Computed values

CsTeO3F (P21/c) by an optimally tuned hybrid with spin-orbit coupling → calculated bandgap 6.1 eV
Ba2LuHfHO5 (Pmc21) by r2SCAN → formation enthalpy -3.2 eV atom⁻¹
Rb3TaTe4 (Pnma) by r2SCAN+rVV10 → elastic shear modulus 6 GPa, Young's modulus (Y) 17 GPa
Mo8Be2Li5Si14N32 (P-3m1) by r2SCAN+rVV10 → crystal density 4.67 g/cc, formation energy ΔE_cp relative to the most competing phases 30 meV/atom, cohesive energy of the solid 5.82 eV atom⁻¹, electronic density of states at the Fermi level N(E_F) 0.08 per eV per atom
LiCuMgSiSe2S2 (P-421m) by r2SCAN → crystal density 3.38 g/cc, formation energy ΔE_cp relative to the most competing phases 38 meV/atom, cohesive energy of the solid 3.82 eV atom⁻¹
Cs2UO4 (cesium monouranate) (Pnma) by r2SCAN+rVV10 → calculated bandgap 2.3 eV
PbAl2O4 (lead aluminate) (P1) by r2SCAN → bulk modulus K 63 GPa
W25N36 (P321), nonmagnetic calculation by r2SCAN → crystal density 12.90 g/cc, cohesive energy of the solid 6.61 eV atom⁻¹, electronic density of states at the Fermi level N(E_F) 0.022 per eV per atom